{"formula": "Cr(CO)6(ads) on surface-fluorinated monoclinic-phase HfO2(-111) with 18.3 F per 100 Å²", "case": "molecular adsorption, coverage 0.76 nm⁻²", "xc": "rev-vdW-DF2//r²SCAN+rVV10", "remark": "not checked against measurements; the surface is metastable, as it has a lower form; a bond of the surface opens", "adsorption energy (negative if bound) [eV]": -0.44}
{"formula": "Si(OEt)4 adsorbed on β-Si3N4(0001) with 6.0 OH and 6.0 NH per nm²", "case": "coverage 0.67 per nm², intact", "xc": "ωB97M-V//r²SCAN+rVV10", "remark": "not checked against measurements; the surface is metastable, as it has a lower form", "adsorption energy (negative if bound) [eV]": -1.26}
{"formula": "SiH4 on bare wurtzite-structured ZnO(10-10)", "case": "molecular adsorption, coverage 0.75 nm⁻²", "xc": "rev-vdW-DF2//r²SCAN+rVV10", "remark": "not checked against measurements; at best metastable, as a reacted form is lower in r2SCAN+rVV10", "adsorption energy (negative if bound) [eV]": -0.44}
{"formula": "PH3 adsorbed on bare Ir(111)", "case": "coverage 0.98 per nm², intact", "xc": "rev-vdW-DF2", "remark": "the same calculation in r2SCAN+rVV10 missed its lab check; at best metastable, as a reacted form is lower in r2SCAN+rVV10", "adsorption energy (negative if bound) [eV]": -1.83}
{"formula": "SnI4 adsorbate on the (101) surface of α-cristobalite SiO2 with a single silanol coverage of 4.9 per nm²", "case": "molecular adsorption, coverage 0.61 nm⁻²", "xc": "RPBE-D3//r²SCAN+rVV10", "remark": "the same calculation in r2SCAN+rVV10 missed its lab check", "adsorption energy (negative if bound) [eV]": -0.63}
{"formula": "HNMe2 adsorbed on fluorinated bixbyite In2O3(111), with 3.4 bridging F per nm²", "case": "coverage 0.56 per nm², intact", "xc": "rev-vdW-DF2//r²SCAN+rVV10", "remark": "not checked against measurements", "adsorption energy (negative if bound) [eV]": -1.40}
{"formula": "MeOH adsorbed on bare Ru(0001)", "case": "coverage 0.99 per nm², intact", "xc": "RPBE", "remark": "the same calculation in r2SCAN+rVV10 missed its lab check", "adsorption energy (negative if bound) [eV]": -0.19}
{"formula": "adsorbed HF on Co(0001)", "xc": "rev-vdW-DF2", "remark": "this method missed its lab check", "adsorption energy E_ads (negative = bound) [eV]": -0.17}
{"formula": "AlMe2Cl adsorbed on Si(100)-(2×1), with one F on each dimer atom", "case": "coverage 0.85 per nm², intact", "xc": "ωB97M-V//r²SCAN+rVV10", "remark": "not checked against measurements; counts from the monomer, though the vapour can be largely dimers; at best metastable, as a reacted form is lower in r2SCAN+rVV10", "adsorption energy (negative if bound) [eV]": -1.01}
{"formula": "SiHCl3 adsorbed on 4H-SiC(0001) with monolayer OH termination of the top Si atoms", "case": "molecular adsorption, coverage 1.02 nm⁻²", "xc": "HSE06-D3//r²SCAN+rVV10", "remark": "not checked against measurements; an idealized termination", "adsorption energy (negative if bound) [eV]": -0.42}
{"formula": "Si2Cl6 adsorbed on hydroxylated anatase TiO2(001), with 4.7 terminal OH per nm²", "case": "coverage 0.78 per nm², intact", "xc": "HSE06-D3//r²SCAN+rVV10", "remark": "not checked against measurements; the real surface's reconstruction is left out", "adsorption energy (negative if bound) [eV]": -1.19}
{"formula": "XeF2 adsorbed on hydroxylated hexagonal La2O3(0001), with 10.0 OH per nm²", "case": "coverage 0.83 per nm², intact", "xc": "r²SCAN+rVV10", "remark": "not checked against measurements; one of several forms of this termination; the surface is metastable, as it has a lower form; at best metastable, as a reacted form is lower in r2SCAN+rVV10", "adsorption energy (negative if bound) [eV]": -0.48}